First-principles data

We ran PBEsol on Ca3Cu7MgZn in R-3m (R-3m order with 0% unlike pairs) and found that its calculated energy band gap is 0.00 eV.